We ran r2SCAN on Zn-site-doped ZnO (P63mc, [As]/([As]+[Zn]) = 2.78%, N_As = 1.2×10²¹ cm⁻³) (periodic array of neutral dopants, at the undoped r2SCAN lattice, site symmetry m, no spin-orbit coupling) (remark: the same calculation in HSE06 missed its lab check; another form is close in energy, and other methods may prefer it) and found that its theoretical carrier-induced bandgap shift at matched electron density (undoped host, uniform neutralising background) is -0.025 eV, its shift of the absorption edge to higher energy in the dopant-free host with the same number of extra electrons in jellium is 1.335 eV, its electron effective mass from the plasma frequency (undoped host in jellium, same n) is 0.469 mₑ and its unscreened free-carrier plasma energy of the undoped crystal with as many electrons and a uniform neutralising background is 1.86 eV.
When wurtzite CdS (P63mc) with Al on 6.25% of the Cd sites (1.2×10²¹ cm⁻³) (periodic array of neutral dopants, at the undoped r2SCAN+rVV10 lattice, no spin-orbit coupling) is calculated with r2SCAN (remark: the same calculation in HSE06 missed its lab check), the theoretical carrier-induced bandgap shift at matched electron density (undoped host, uniform neutralising background) is -0.037 eV, the shift of the absorption edge to higher energy in the dopant-free host with the same number of extra electrons in jellium is 1.548 eV, the electron effective mass from the plasma frequency (undoped host in jellium, same n) is 0.507 mₑ and the unscreened free-carrier plasma energy of the undoped crystal with as many electrons and a uniform neutralising background is 1.84 eV.
When BP (F-43m) with Mg on 6.25% of the B sites (2.7×10²¹ cm⁻³) (periodic array of neutral dopants, at the undoped r2SCAN lattice, no spin-orbit coupling) is calculated with TASK on r2SCAN geometries (remark: the same calculation in HSE06 missed its lab check), the theoretical bandgap shift of the undoped host with the same number of holes and a uniform compensating background is 0.040 eV, the hole effective mass from the plasma frequency (undoped host in jellium, same p) is 0.404 mₑ and the unscreened Drude plasma frequency of the pure host with equivalent jellium-compensated hole doping is 3.02 eV.